Simulation summary

With HSE06+BSE, we obtain for CaCdO$_2$ in R-3m a refractive index at λ = 589 nm from the Bethe–Salpeter equation of 2.174.
Calculations on Ca$_2$MgSe$_3$ in Immm with G0W0+BSE yield a refractive index at λ = 589 nm from the Bethe–Salpeter equation of 2.422.
With HSE06+BSE, we obtain for NaCaSeCl in R3m (using the NaSrSeCl cell parameters) a refractive index at λ = 589 nm from the Bethe–Salpeter equation of 2.161.
Calculations on BeSe in P4/nmm (+1% strain applied along the [100] axis) with HSE06+BSE yield a refractive index at λ = 589 nm from the Bethe–Salpeter equation of 2.519.
Calculations on ScAlN2 in Cmmm with HSE06+BSE yield a refractive index at λ = 589 nm from the Bethe–Salpeter equation of 2.403.
Calculations on HfSnGe$_2$O$_8$ in Imm2 with HSE06+BSE yield a refractive index at λ = 589 nm from the Bethe–Salpeter equation of 2.055.
With G0W0+BSE, we obtain for Ba$_3$SSe$_2$ in P-3m1 a refractive index at λ = 589 nm from the Bethe–Salpeter equation of 2.294.
With HSE06+BSE, we obtain for SrZrO$_3$ in R-3c a refractive index at λ = 589 nm from the Bethe–Salpeter equation of 2.178.
Calculations on orthorhombic MgGeN2 in Pna21 with HSE06+BSE yield a refractive index at λ = 589 nm from the Bethe–Salpeter equation of 2.250.
Calculations on ordered Mg$_{0.5}$Cd$_{0.5}$S in R3m ((0001) in-plane biaxial strain of +0.75%) with HSE06+BSE yield a refractive index at λ = 589 nm from the Bethe–Salpeter equation of 2.487.
Calculations on anatase-type SnO2 in I41/amd with G0W0+BSE yield a refractive index at λ = 589 nm from the Bethe–Salpeter equation of 2.038. In the lab, SnO2 (tetragonal, P42/mnm) shows a refractive index of 1.997 (293 K).
With HSE06+BSE, we obtain for TiO$_2$ in Pnma a refractive index at λ = 589 nm from the Bethe–Salpeter equation of 2.722. Experiment gives TiO2 (phase not stated) a refractive index of 2.5 (powder).
With G0W0+BSE, we obtain for wurtzite AlAs in P63mc (+2.4% uniaxial strain along [0001]) a refractive index at λ = 589 nm from the Bethe–Salpeter equation of 3.263. Experimentally, unstrained AlAs (zincblende, F-43m) has a refractive index of 3.178 (298 K, at band-gap photon energy).
Calculations on Li$_3$Sb in Fm-3m ((001) in-plane biaxial strain of +3%) with G0W0+BSE yield a refractive index at λ = 589 nm from the Bethe–Salpeter equation of 3.801.
Calculations on Sr3BrCl5 in Amm2 with HSE06+BSE yield a refractive index at λ = 589 nm from the Bethe–Salpeter equation of 1.947.
Calculations on Mg$_3$CaO$_4$ in Pmmm with HSE06+BSE yield a refractive index at λ = 589 nm from the Bethe–Salpeter equation of 1.851.
Calculations on ordered Mg$_{0.75}$Zn$_{0.25}$O in Cmmm ((001) in-plane biaxial strain of -2%) with G0W0+BSE yield a refractive index at λ = 589 nm from the Bethe–Salpeter equation of 1.826.
With HSE06+BSE, we obtain for LiInO$_2$ in I-42d a refractive index at λ = 589 nm from the Bethe–Salpeter equation of 2.240.
Calculations on rhombohedral LaGaO$_3$ (+2.4% strain applied along the [1-100] axis) with HSE06+BSE yield a refractive index at λ = 589 nm from the Bethe–Salpeter equation of 2.190.
With G0W0+BSE, we obtain for Ba$_2$CdB$_2$O$_6$ in C2/m (+1% strain applied along the [010] axis) a refractive index at λ = 589 nm from the Bethe–Salpeter equation of 1.875.
With HSE06+BSE, we obtain for Li2BaSnO4 in I-42m (on the lattice of Li2BaGeO4) a refractive index at λ = 589 nm from the Bethe–Salpeter equation of 2.032.
With G0W0+BSE, we obtain for NaHS in I4/m ((001) in-plane biaxial strain of +2.4%) a refractive index at λ = 589 nm from the Bethe–Salpeter equation of 1.935.
With HSE06+BSE, we obtain for BeS in P4$_2$/mnm a refractive index at λ = 589 nm from the Bethe–Salpeter equation of 2.416.
Calculations on 6R-PbI$_2$ with G0W0+BSE yield a refractive index at λ = 589 nm from the Bethe–Salpeter equation of 2.799. Experimentally, PbI2 (P-3m1) has a refractive index of 2.7.